First-principles data

- PdNiGeSi (Pmc2₁, #26): r²SCAN energy of formation -0.39 eV/atom
- Pb₃GeSn₂ (P3m1, #156): PBEsol density 7.189 g/cm³, mean distance to the nearest neighbour 2.794 Å, lattice constant a 4.655 Å, lattice constant c 11.46 Å, mean distance from Pb to its 4 nearest neighbours 2.887 Å